1. (11-20)-oriented trigonal Hf₂ZrSiC₄ surface in P3m1, 3.5-Å-thick slab: HSE12s (remark: doubtful: it includes the strain energy of another functional's geometry) surface energy 1.61 J/m2
2. monoclinic Li₆Ac₂As₃P in Cm: DFT-PBEsol volume 19.5 Å³/atom
3. (1 1 0)-oriented tetragonal Hf₂Zr₂NbN₅ surface in I4mm, 6.7-Å-thick slab: HSE03 (remark: doubtful: it includes the strain energy of another functional's geometry) surface energy 1.52 J/m2
4. Mn4Ga4AlIn3 in Imm2: MACE-MPA-0 (machine-learned potential) (remark: not the ground state) energy of formation -0.07 eV/atom
5. (1 0 0)-oriented tetragonal Ba₂LaRh surface in P4/nmm, 10.2-Å-thick slab: hybrid DFT (HSE06) computed band gap 0.00 eV
6. monoclinic Mg₄Zr₄Pd₇Pt in Cm: DFT (r2SCAN) density of states within about 0.4 eV of the Fermi level 0.585 states/eV per atom, energy of mixing from MgZrPd2 and MgZrPt2 in the P63/mmc structure -7.038 meV/atom
7. Sc2TiSnN in P4/mmm, As substituting for N, 1 in 6: DFT-PBEsol density of states within about 0.4 eV of the Fermi level 0.844 states/eV per atom
8. double perovskite Ba₂MgUO₆, neutral Ba monovacancy, 40-site supercell: DFT (r2SCAN) net spin moment of the cell 2 μB, largest spin moment on one atom 0.075 μB
9. Pd₄Au₃, (001)-oriented slab, ~10 Å slab cut parallel to {110} of the cubic parent structure, with Pt occupying the outermost Pd sites: hybrid DFT (HSE06) density of states within about 0.2 eV of the Fermi level 0.531 states/eV per atom
10. monoclinic Y₃Ni₇Ge₄ in C2/m, neutral Y monovacancy (site 2 of 2), 28-site supercell: DFT (LDA) density of states within about 0.4 eV of the Fermi level 0.702 states/eV per atom
11. TaIr2 in Cmmm, (010) surface, 18.0 Å film: BLYP work function 4.14 eV
12. tetragonal MgTiZn₂ in P4/mmm, Hg substitutional on Zn, 1 of 16 replaced: DFT-PBEsol substitution energy 0.01 eV
13. monoclinic Na₂ZnGeO₄ in Pc, neutral native O interstitial, 32-atom cell, chemical potentials of the pure elements: SevenNet-0 (machine-learned potential) defect formation energy 1.49 eV
14. VPtSe₄, Nb substitutional on vanadium in a sheet, 1 of 6 replaced: DFT (r2SCAN) substitution energy -0.29 eV
15. tetragonal MgAuCu₂ in I4/mmm: r2SCAN+SOC density of states within about 0.2 eV of the Fermi level 0.285 states/eV per atom, mean Fermi velocity 10.92 10⁵ m/s
16. Pb3SnS3Se in R3m, (11-20) surface, 6.3 Å film: DFT (LDA) (remark: doubtful: the cell's symmetry or starting geometry may have kept it from a lower structure) computed band gap 0.59 eV
17. 1T-titanium(IV) sulfide in P-3m1, Ir substitutional on Ti, 1 of 9 replaced: r2SCAN+D3(BJ) (remark: doubtful) lattice constant c 5.733 Å
18. tetragonal MgRu₂Al₃ in P4/mmm: DFT-PBEsol (remark: doubtful) density of states within about 0.4 eV of the Fermi level 0.292 states/eV per atom
19. tetragonal Sr₂RuRhSi₂ in P-4m2, Ge substitutional on Si, doped with 6.25% germanium: DFT-PBEsol lattice constant a 4.174 Å, lattice constant c 7.814 Å, mean distance from the doped site to its 4 nearest neighbours 2.480 Å, change in volume per atom 0.643 %
20. orthorhombic Mg₂Pb₄S₅Se in Pmm2, neutral Pb antisite on the Mg site (next to 4 S and 2 Se), 24-atom cell, chemical potentials of the pure elements: DFT-PBEsol defect formation energy 1.71 eV
21. (1 1 0)-oriented orthorhombic plutonium diantimonide surface in Cmce, 4.3-Å-thick slab: optPBE-vdW (remark: doubtful: it includes the strain energy of another functional's geometry) surface energy 0.62 J/m2
22. (11-20)-oriented trigonal Mg₇In₂ surface in P-31m, 8.3-Å-thick slab: PBEsol+D3(BJ) (remark: doubtful: the cells may differ in a second way, such as a distortion that only some of them made, so their differences needn't come from the stated change) work function 3.69 eV
23. (10-11)-oriented rhombohedral cesium strontium bromide surface in R-3, 13.4-Å-thick slab: sX-LDA computed band gap 4.65 eV
24. (1 0 0)-oriented tetragonal Rb₂CuAuCl₆ surface in I4/mmm, 10.5-Å-thick slab: hybrid DFT (HSE06) surface energy 0.09 J/m2